First-principles data

1. SbAsS3 (P-1): the RPA on a reaction (on r2SCAN's orbitals) exothermicity of O2 uptake (RPA) 3.82 eV per molecule